DFT results

When the band of the antisymmetric B-H stretch of BH2 bonded to Si (one mode per cell) at the reacting site after the step BH3(g) → BH2* + H* (at the two atoms of one dimer (bare Si and bare Si)) on clean Si(001)-2×1 (2.4 nm² cell) is calculated with rev-vdW-DF2 (remark: not checked against measurements; the product may have lower forms), the integrated IR absorption intensity per cell, polarised along the surface normal is 0.0 km/mol. When the band of the scissor of NH2 bonded to Si (3 modes per cell) at the reacting site after the step N-H* + SiMe3(NMe2) → N-SiMe2(NMe2)* + CH4 on NH2/NH-terminated β-Si3N4(0001) (6.0 NH2 nm⁻², 6.0 NH nm⁻²) (1.5 nm² cell) is calculated with r2SCAN+rVV10 (remark: not checked against measurements; the product may have lower forms), the integrated IR absorption intensity per cell, polarised along the surface normal is 61 km/mol. When the band of the scissor of NH2 bonded to Hf (one mode per cell) at the reacting site after the step O-HfCl3* + NH3 → O-HfCl2(NH2)* + HCl (earlier: HfCl4 binds at O-H and loses Cl as HCl) on hydroxylated (101) face of α-cristobalite SiO2 with 4.9 OH nm⁻² present as single silanols (1.6 nm² cell) is calculated with PBEsol (remark: not checked against measurements; the product may have lower forms; rough, from few k-points), the per-cell infrared absorption intensity summed over x and y in the surface plane is 47 km/mol. We ran r2SCAN+rVV10 on the band of the Hf-O stretch of OH bonded to Hf (mixed with the torsion of OH bonded to Hf; one mode per cell) at the reacting site before the step OH* + CF3COOH → O2CCF3* + H2O on hydroxylated m-HfO2(-111) with 2.3 terminal and 2.3 bridging OH groups per nm² (1.3 nm² cell) (remark: not checked against measurements) and found that its integrated IR absorption intensity per cell, polarised along the surface normal is 2.7 km/mol. We ran PBEsol on the band of the Zn-O stretch of OH bonded to Zn (mixed with the torsion of OH bonded to Zn; 4 modes per cell) on hydroxylated (10-10) face of wurtzite-phase ZnO with singly coordinated OH at 3.0 nm⁻², bridging OH at 3.0 nm⁻² and molecular H2O at 3.0 nm⁻² (1.3 nm² cell) (remark: not checked against measurements; rough, from few k-points) and found that its per-cell infrared absorption intensity summed over x and y in the surface plane is 210 km/mol. When the band of the bend of GeH bonded to two Ge and Si (2 modes per cell) at the reacting site before the step Si-H* + Hf(NMe2)4 → Si-Hf(NMe2)3* + HNMe2 on H-saturated Si0.5Ge0.5(100)-(2×1) with one H per dimerized surface atom (1.2 nm² cell) is calculated with r2SCAN+rVV10 (remark: not checked against measurements; this method's intensities are noisy on Si and Ge, and weak ones by twofold or more; one random arrangement of the alloy), the integrated IR absorption intensity per cell, polarised along the surface normal is 0.6 km/mol. When the band of the twist of NH2 bonded to Al and Hf (mixed with the bend of NH bonded to three Al; wag of NH2 bonded to Al and Hf; one mode per cell) at the reacting site after the step N-H* + HfCl4 → N-HfCl3* + HCl on NH2/H-terminated AlN(10-10) (one NH2 on each surface Al, one H on each surface N) (0.9 nm² cell) is calculated with PBEsol (remark: not checked against measurements; the product may have lower forms; rough, from few k-points), the per-cell infrared absorption intensity summed over x and y in the surface plane is 36 km/mol.